DFT results

thermal ALD of iridium films on Ir(211) from Ir(CH₂CHCH₂)₃, with CH₃OH as the second reactant, doses: 10 Pa for 2 s then 100 Pa for 10 s, with 5 s purges; a mean-field microkinetic model on optB88-vdW//rev-vdW-DF2 (worse than guessing on published processes) (remark: this model missed its lab check; every site acts as a step edge in the model; the precursor already loosens a ligand as it lands; the model has no sink for the precursor's carbon, so any that stays limits growth; self-limited growth, with solid C favoured; growth that counts as self-limited may still rise with the dose); net Ir growth per cycle (100 °C) 13 atoms/nm²; net Ir growth per cycle (300 °C) 20 atoms/nm²